Calculated properties

1. MgZr3Pt2 (P4/mmm): DFT (r2SCAN) elastic constant C33 148.1 GPa, elastic constant C44 36.42 GPa, Poisson's ratio (Hill average) 0.379, longitudinal speed of sound in a polycrystal 4.168 km/s, transverse speed of sound in a polycrystal 1.839 km/s, elastic Debye temperature 230.2 K